Simulation summary

With MEAM (force field), we obtain for monoclinic intermetallic PtNi2(100) surface [C2/m, no. 12] (film thickness 3.9 Å) a surface energy of 2.12 J/m2.
With vdW-DF3-opt2, we obtain for the (001) surface of Pt8PdAl2 [C2/m] (5.9 Å film) (remark: doubtful: it includes the strain energy of another functional's geometry) a surface energy of 2.05 J/m2.
Calculations on monoclinic Ga2AlInSe2S2 [Cm, no. 8] with HSE06+D3(BJ) yield a calculated band gap of 1.86 eV.
Calculations on a sheet of La2GeI2 [P-3m1] (2 layers) with r²SCAN+D3(BJ) yield a mean electron mass of 0.31 m_e.
Calculations on trigonal GaAl3AsSb3(11-20) surface [P3m1, no. 156] (film thickness 6.4 Å) with r²SCAN-L (remark: doubtful: it includes the strain energy of another functional's geometry) yield a surface energy of 0.55 J/m2.
Calculations on monoclinic La3PS2 [C2/m, no. 12] with PBEsol yield an energy of formation of -2.06 eV/atom.
With r2SCAN, we obtain for monoclinic K4Pd2TeSe3 [Cm, no. 8] an elastic Debye temperature of 168.8 K.
With PBEsol, we obtain for a neutral vacancy on the Si sublattice (V_Si) (site 8 of 8) in triclinic SnSi8C [P1, no. 1] (30 atoms per supercell, pure elements as reference) a defect formation energy of 3.30 eV.